First-principles data

Crystal, Space group, Case, Method, Result, expt.
V40BeC16, P1, ISPIN = 1, r2SCAN, ρ_calc 6.18 g/cc; cohesive energy 5.91 eV per atom; density of states at the Fermi level 0.491 per eV per atom, -
PrAsO3, P21/c, -, r2SCAN+rVV10, ρ_calc 6.21 g/cc; energy above the convex hull of competing phases 55 meV per atom, -
ZrTaCo4, F-43m, -, r2SCAN, ρ_calc 10.54 g/cc; energy above the convex hull of competing phases 98 meV per atom; cohesive energy 5.51 eV per atom; density of states at the Fermi level 0.81 per eV per atom, -
Ag2AlBO4, I-4, -, r2SCAN, ρ_calc 6.07 g/cc; energy above the convex hull of competing phases 71 meV per atom; cohesive energy 5.22 eV per atom, -
Ca2Mg12Pt7, P-6, -, r2SCAN, ρ_calc 7.07 g/cc; energy above the convex hull of competing phases 16 meV per atom; cohesive energy 3.83 eV per atom; density of states at the Fermi level 0.33 per eV per atom, -
Mg2SnGeN4, Pmn2_1, -, r2SCAN, ρ_calc 4.82 g/cc; energy above the convex hull of competing phases 18 meV per atom; cohesive energy 4.30 eV per atom, -
spinel CdIn2O4, -, -, r2SCAN+rVV10, ρ_calc 6.99 g/cc; energy above the convex hull of competing phases -8 meV per atom; cohesive energy 4.30 eV per atom, "density 6.92 g/cm³ (spinel, powder)"
Ba3HgIn, Pmc21, -, r2SCAN+rVV10, ρ_calc 5.76 g/cc; energy above the convex hull of competing phases 75 meV per atom; cohesive energy 2.45 eV per atom; density of states at the Fermi level 0.79 per eV per atom, -